Simulation summary

Crystal & Symmetry & Case & Method & Result \\
\hline
TaNbN2 & P3m1 & O substituting for N (site 3 of 8), 12.5% O & PBEsol+DMFT & largest lasting moment of a d shell in the paramagnet 0.078 μB; largest instantaneous moment of a d shell 1.573 μB \\
RhPtNiGa & F-43m & (110) surface, 8.4 Å film & PBEsol+DMFT & largest lasting moment of a d shell in the paramagnet 0.721 μB; largest instantaneous moment of a d shell 1.193 μB; mass enhancement of the quasiparticles 1.982 \\
MnCo2Ge & Fm-3m & Ta substituting for Ge, 12.5% Ta & PBEsol+DMFT & largest lasting moment of a d shell in the paramagnet 3.461 μB; largest instantaneous moment of a d shell 3.625 μB \\
TiCr$_3$C$_2$N$_2$ & C2/m, No. 12 & - & PBEsol+DMFT & largest lasting moment of a d shell in the paramagnet 0.314 μB; largest instantaneous moment of a d shell 1.920 μB; mass enhancement of the quasiparticles 1.397 \\